Computed values

Task: estimate the HSE06-D3(BJ)//r2SCAN+rVV10 result for the reaction O-H* + AlMe2(OiPr) → O-AlMe(OiPr)* + CH4 (first ligand exchange) on amorphous SiO2 surface bearing 4.1 OH groups per nm² (1.45 nm² cell) (remark: r2SCAN+rVV10 missed its lab check on barriers; one patch of a glass that a learned potential made; the reference surface relaxed to a lower form).
Answer: energy barrier measured from the adsorbed state 0.72 eV, transition-state energy relative to the separated reactants -1.10 eV and reverse reaction barrier relative to the adsorbed product state 1.21 eV

Task: estimate the transition-state theory on HSE06-D3(BJ)//r2SCAN+rVV10 result for MoO2Cl2 adsorbed on AlN(0001) with 75% of the surface Al atoms bearing NH2 and 25% bearing NH3 (1.00 nm² cell, gas at 10 Pa) (remark: not checked against measurements; includes a surface proton's move; the polar slab has an unscreened field).
Answer: log₁₀ of the equilibrium fractional surface coverage of the undissociated molecule at 250 °C, reactions excluded -5.1

Q: What does harmonic transition-state theory on optB88-vdW//rev-vdW-DF2 give for the reaction AlClI3* → AlClI2* + I* on Al/Ir-terminated IrAl(110) (remark: the same calculation in rev-vdW-DF2 missed its lab check on barriers; the saddle has no imaginary mode on a rigid slab; further bonds break past the saddle)?
A: The base-10 logarithm of the per-site reverse rate constant in s⁻¹ at 300 °C and unit coverages is 7.1.

Task: estimate the r2SCAN meta-GGA result for an O atom (bonded to 1 In, 1 Ga and 1 Zn; 3.66 Å from the defect) at interstitial H (charge +1; as a hydroxyl; nearest metals Ga at 2.4 Å, In at 2.6 Å, In at 2.9 Å, In at 2.9 Å and In at 3.1 Å) in In-Ga-Zn oxide (amorphous, 3:2:1 metal atomic ratio) (remark: such values missed their lab check; a learned potential made the glass; includes a lasting rearrangement of the glass).
Answer: oxygen-17 quadrupolar coupling C_Q 5.38 MHz and EFG asymmetry parameter η 0.57

Q: What does r2SCAN+rVV10 give for wurtzite AlN alloyed with La at 33.3% of the cation sites ((0001) film at +1% biaxial strain, one quasi-random Al32La16N48 cell) (remark: this method missed its lab check)?
A: The piezoelectric coupling coefficient k_t^2 is 4.0 %.

Task: estimate the r2SCAN+rVV10 result for polar orthorhombic (Pca21) Hf0.25Zr0.75O2 with Ge on 3.12% of the cation sites (stress-free, one quasi-random Zr24Hf7GeO64 cell) (remark: not checked against measurements).
Answer: polycrystalline bulk modulus in the Hill approximation 207 GPa and VRH shear modulus 106 GPa

Q: What does r2SCAN-D4//ωB97X-D3(BJ) give for the gas-phase dissociative ionization e⁻ + Si(NEtMe)(OMe)2 → Si(OMe)2⁺ + NEtMe + 2 e⁻ (remark: not checked against measurements)?
A: The thermodynamic threshold (T = 0 K) is 10.24 eV.

Task: estimate the RPBE//r2SCAN+rVV10 result for the reaction HCl(g) → HCl(surface, split or whole) on hydroxylated monoclinic ZrO2(-111), with 4.5 bridging OH per nm², after adsorbing 6.0 HCl per nm² (1.33 nm² cell) (remark: not checked against measurements; a rebuilt layer, which a real surface needn't reach).
Answer: average ΔE of reaction over the coverage range from zero to the present coverage -0.66 eV and coverage-averaged reaction energy, 4.5 nm⁻² → this coverage -0.03 eV

Task: estimate the r2SCAN meta-GGA result for O_i in a-In-Ga-Zn-O (In:Ga:Zn = 1:3:2) (at a site where it rests at charge 0 as a peroxide ion, with O bonded to Ga at 1.87 Å, Zn at 2.03 Å, and O bonded to Zn at 2.13 Å, In at 2.20 Å, Fermi level at the conduction band minimum, against ½O2) (remark: a learned potential made the glass; not checked against measurements, and a related check on crystals missed; one site in one model; includes a lasting rearrangement of the glass).
Answer: energy required to form the defect in charge state 0 0.69 eV

Q: What does HSE06 hybrid DFT give for oxygen-vacancy–hydrogen complex near the interface of an amorphous HfO2 film on amorphous In3GaZn2O8 (0.8 Å into the amorphous HfO2 from interface 1) (remark: one site in one model; the defect moves or rebonds away from this site; a lower structure may be missing; the passivant doesn't stay bonded at the defect; not checked against measurements)?
A: The binding energy of H relative to a free H atom (positive if bound), Fermi level at the VBM of amorphous In3GaZn2O8 is 4.48 eV, the binding energy E_b referenced to an isolated H atom, positive for a bound state, for the Fermi level at the middle of the amorphous In3GaZn2O8 band gap is 3.35 eV and the binding energy with respect to atomic H (positive = exothermic binding) at E_F = E_C of amorphous In3GaZn2O8 is 2.22 eV.

Q: What does HSE06 on r2SCAN+rVV10 geometries give for antipolar orthorhombic (Pbca) Hf0.5Zr0.5O2 with Si on 3.12% of the cation sites and uncompensated vacancies on 1.56% of the O sites (stress-free, one quasi-random Zr16Hf15SiO63 cell) (remark: not checked against measurements)?
A: The calculated band gap E_g (counting any defect levels) is 1.84 eV.

Task: estimate the rev-vdW-DF2 result for substitutional Sb on the W site in freestanding 2H-WS2 monolayer (remark: not checked against measurements).
Answer: formation energy when neutral (from solid Sb and bcc W) 5.74 eV

Q: What does HSE06 on r2SCAN geometries give for an In atom (bonded to 6 O; 2.51 Å from the defect) at interstitial H (charge -1; as a hydroxyl; nearest metals In at 2.5 Å, In at 2.5 Å, In at 2.6 Å, Zn at 2.9 Å and Ga at 3.1 Å) in glassy InGaZnO4 (remark: such values missed their lab check, which had only other elements; a learned potential made the glass; metals trap two of the electrons, and in HSE06 such forms are almost never as stable as charge +1; includes a lasting rearrangement of the glass)?
A: The C_Q (e²qQ/h) of ¹¹⁵In is 143 MHz.

Task: estimate the r2SCAN+rVV10 result for the reaction O-H* + Ru(EtCp)(dmpd) → O-Ru(EtCp)* + Hdmpd (first ligand exchange; dmpd = 2,4-dimethylpentadienyl) on hydroxylated α-Al2O3(0001), with 15.3 bridging OH per nm² (1.37 nm² cell) (remark: not checked against measurements; includes a rearrangement after desorption).
Answer: desorption energy of the gaseous product -0.25 eV

Task: estimate the RPBE//r2SCAN+rVV10 result for the reaction 2 As (top layer) → As2(g) + a dimer vacancy (desorption of a group V dimer) at the two atoms of one dimer (bare As and bare As) on clean Ge(001)-2×1 (2.56 nm² cell) (remark: not checked against measurements).
Answer: ΔE_rxn (separated products) 3.31 eV

Q: What does ωB97M-V/C-PCM//B3LYP-D4 give for the aqueous reaction Si(OH)2(OSiH3)(C(CH3)3) + H2O → Si(OH)3(C(CH3)3) + SiH3(OH) (undissociated molecules at 1 mol/L in pure water, no explicit solvent) (remark: checked against only a few measurements)?
A: The Gibbs free energy of reaction at 25 °C is 6.8 kJ mol⁻¹.

Task: estimate the DFT-LDA result for a 180°-twisted ZrSe2 bilayer with AbC AcB stacking (under a vertical pressure of 1 GPa, sites lettered from the bottom, anions in capitals) (remark: not checked against measurements; rough, as the gap is nearly or fully closed).
Answer: vdW gap d_vdW (atomic plane to atomic plane) 2.818 Å, change in electrostatic potential from the bottom vacuum to the top vacuum 129.6 mV, interlayer shear mode of rigid layers 16.2 cm-1, layer-breathing mode (LBM) frequency for rigid layers 41.9 cm-1 and ΔV (electrostatic potential averaged over atomic sites, top layer − bottom layer) 105.8 mV

Q: What does RPBE//rev-vdW-DF2 give for dissociation of adsorbed SiHCH3 into SiCH3* and H* on Si-terminated t-MoSi2(112) (tetragonal)?
A: The activation energy (E_a) relative to the adsorbed reactant state is 0.59 eV.

Q: What does rev-vdW-DF2 give for the adsorbate cyclo[C(CH2CH3)CH2CH2CH2CH] on a NiSi(111) slab with Ni and Si both in the terminating layer?
A: The shortest interfacial C–Si bond, adsorbate C to surface Si is 1.96 Å and the longest intra-adsorbate C-C bond length is 1.57 Å.

Task: estimate the B2GP-PLYP-D3(BJ)//ωB97X-D3(BJ) result for gaseous [ZnF2]2 (name: zinc difluoride dimer).
Answer: vertical ionization potential 13.20 eV

Task: estimate the r2SCAN meta-GGA result for the recoil ejection of F from the surface of F-modified (100) Si (2×1 reconstruction, starting termination of 1 OH + 1 H per dimer, OH on one side of the row only, 2.5 F-for-OH substitutions per nm²) (kick along the outward normal to the F atom, which has 1 F-Si bond to the surface and lies 0.60 Å below the highest atom, 1.18 nm² cell at 0 K) (remark: this method missed its lab check on differences between elements' cohesive energies).
Answer: unrelaxed removal energy of neutral F (all atoms fixed) 5.79 eV

Task: estimate the r2SCAN with semicore states result for an O atom (bonded to 1 In and 2 Ga at 1.86 to 2.15 Å) in a-InGaO (In:Ga = 2:1) (defect-free, quenched sample 1) (remark: such values missed their lab check; a learned potential made the glass).
Answer: oxygen-17 quadrupolar coupling C_Q 5.53 MHz

Q: What does transition-state theory with Eckart tunneling on r2SCAN-D4//ωB97X-D3(BJ) give for the gas-phase ligand exchange Pt(MeCp)(CH3)3 + BCl3 → Pt(MeCp)(CH3)2Cl + BCl2CH3 (remark: not checked against measurements; part of the path wasn't followed, so the barrier may be higher)?
A: The log10 of the high-pressure-limit rate constant (cm³ molecule⁻¹ s⁻¹) at 100 °C is -26.0, the log10 of the high-pressure-limit rate constant (cm³ molecule⁻¹ s⁻¹) at 200 °C is -23.9, the log10 of the high-pressure-limit rate constant (cm³ molecule⁻¹ s⁻¹) at 300 °C is -22.5 and the log10 of the high-pressure-limit rate constant (cm³ molecule⁻¹ s⁻¹) at 400 °C is -21.5.

Task: estimate the PBE0-D3(BJ)/SMD//B3LYP-D4 result for H3PO4-induced scission of the Si–O linkage of Si(OH)3-OH in the aqueous phase (3 further explicit waters, etchant at 1 mol/L, associative path) (remark: this method missed its lab check).
Answer: effective activation Gibbs energy at 25 °C (maximum rise above the lowest preceding minimum, reactants included) 56.8 kJ mol⁻¹ and base-10 logarithm of the per-bond Eyring rate in s⁻¹ at 25 °C and an etchant concentration of 1 mol L⁻¹ 2.8

Q: What does PBEsol + transition-state theory with r2SCAN vibrations give for Al5Mo (No. 167) (0.2 at.% excess Al) (remark: the same calculation in r2SCAN missed its lab check on diffusion in compounds; a lower path may exist)?
A: The local Arrhenius slope −k_B ∂ln D/∂(1/T) at 300 °C for net-transport, non-tracer D of Al along c is 1.69 eV, the log₁₀ of the c-axis Al diffusivity for net mass transport (not the tracer diffusivity) in cm²/s at 100 °C is -24.1, the log₁₀ of the c-axis Al diffusivity for net mass transport (not the tracer diffusivity) in cm²/s at 300 °C is -16.2 and the log₁₀ of the c-axis Al diffusivity for net mass transport (not the tracer diffusivity) in cm²/s at 400 °C is -13.9.

Task: estimate the harmonic transition-state theory on RPBE//rev-vdW-DF2 result for CFCOH(ads) → CFCO(ads) + H(ads) on the Ru(0001) surface.
Answer: log₁₀ of the forward rate constant k_f (s⁻¹) at 200 °C 1.9, log₁₀ of the forward rate constant k_f (s⁻¹) at 300 °C 3.9, log₁₀ of the forward rate constant k_f (s⁻¹) at 400 °C 5.3, base-10 logarithm of the per-site reverse rate constant in s⁻¹ at 300 °C and unit coverages 1.7 and log10 of the probability of reaction per surface impingement from the gas at 300 °C 0.0

Task: estimate the r2SCAN+rVV10 result for a C atom (bonded to H, O and 2 C; one of 4 alike) of gaseous tetraisopropoxohafnium (Hf(OiPr)4) (isolated molecule).
Answer: d(C–H) 1.10 Å, d(C–O) 1.40 Å and r(C-C) 1.52 Å

Task: estimate the r2SCAN meta-GGA result for F_O in amorphous In-Ga-Zn-O (In:Ga:Zn = 3:1:2) (charge -1, as a fluoride ion, with two electrons trapped near it, with F bonded to Ga at 1.98 Å, Zn at 2.19 Å, In at 2.42 Å) (remark: a learned potential made the glass; in a larger cell the conduction band may take its electrons).
Answer: highest defect-mode frequency in the harmonic, fixed-host approximation 347 cm-1 and Bader charge on that F atom -0.82 e

Q: What does rev-vdW-DF2 give for MoBr4* + Zn* → MoBr3* + ZnBr* on Mo(110) (14.3 Zn/nm² precoverage) (1.12 nm² cell) (remark: this method missed its lab check on clean surfaces' barriers; the barrier may be too low, as DFT didn't follow the whole path; DFT didn't follow the whole path)?
A: The transition-state energy relative to the separately adsorbed reactants is 0.15 eV.

Task: estimate the HSE06 hybrid DFT result for the Σ5 (310)[001] symmetric tilt grain boundary in rock-salt MgO (remark: from thin grains and few k-points, so it can be tenths of an eV off).
Answer: calculated bandgap 5.11 eV, highest filled level measured from the bulk valence band maximum 0.01 eV and lowest unoccupied state energy referenced to the bulk conduction-band minimum -1.43 eV

Q: What does RPBE give for a N adatom on Ni(111) (remark: not checked against measurements)?
A: The ΔE_ads from the free atom (negative = exothermic) is -4.978 eV.

Q: What does LAK on r2SCAN geometries give for a Zn atom (bonded to 4 O at 1.97 to 2.05 Å) in a-InZnO (In:Zn = 1:2) (defect-free, quenched sample 1) (remark: such values missed their lab check; a learned potential made the glass)?
A: The C_Q (e²qQ/h) of ⁶⁷Zn is 17.2 MHz.